S3 Sb4 Te3, 2D form, ε_biax = +1% in plane by LAK (remark: doubtful) → ionization energy 6.1 eV
orthorhombic Al1 In1 N2 (space group #33) by PBE0@PBE → calculated E_gap 3.4 eV; vs experiment: Al0.5In0.5N (alloy, wurtzite, P63mc): optical gap = 2.56 eV (film, sputtered on sapphire, degenerate n-type 10^20-10^21 cm-3, Burstein-Moss shifted)